Computed values

* CH2CNC* on N-precovered Ru(0001), 3.9 N nm⁻², 1.02 nm² cell: optB88-vdW//rev-vdW-DF2 (remark: the same calculation in rev-vdW-DF2 missed its lab check on clean surfaces; the layer rearranges into a higher form than its reference, and a lower one may exist; the search may have missed a lower arrangement of the layer) formation energy (against CH4(g), NH3(g) and H2(g)) 4.46 eV, change in adsorption energy from the clean surface (positive if weaker) 0.63 eV
* interstitial molecular N2 in amorphous InGaZnO4, at a site beside a void where it rests at charge 0 as an N2 molecule, with N bonded to Zn at 2.20 Å, and N bonded to In at 2.60 Å, Fermi level at the conduction band minimum, against N2 gas: r2SCAN meta-GGA (remark: a learned potential made the glass; not checked against measurements; without dispersion; one site in one model) formation energy (charge 0) 1.45 eV
* adsorbed CH3CH(CH2)OH on Mo(110): r²SCAN+rVV10//rev-vdW-DF2 (remark: the same calculation in rev-vdW-DF2 missed its lab check) formation energy (against CH4(g), H2O(g) and H2(g)) 1.35 eV